compound & case & method & remark & transition-state energy (relative to the separated reactants) [eV] & reverse barrier [eV] \\
\hline
low-cristobalite SiO$_2$(101) with 4.9 single silanol groups per square nanometre & reaction O-GaMe2* + O3 → O-GaMe(CH2-OOOH)* (oxidant's insertion; following O-H* + GaMe3 → O-GaMe2* + CH4; the grafted Ga is bonded to one O and one OH of the surface), 1.63 nm² cell & r2SCAN+rVV10 & not checked against measurements; one determinant describes ozone poorly & 0.26 & 2.45 \\